When Li₂Be₂PSb (P4mm, #99) is calculated with HSE06 hybrid DFT, the calculated smallest direct gap is 1.448 eV.

We ran DFT (PBEsol) on YCuTe₂O₈ (P1̄, #2) and found that its elastic Debye temperature is 370.1 K.

We ran HSE06 hybrid DFT on CaPdSiN (P4/nmm) (remark: doubtful: the k-mesh, or the interpolation on it, may be too coarse) and found that its density of states within about 0.2 eV of the Fermi level is 0.118 states/eV per atom.

When Sr6ZrO8 (Fm-3m) (+3% uniaxial strain along [111]) is calculated with DFT-LDA, the calculated smallest direct gap is 3.530 eV.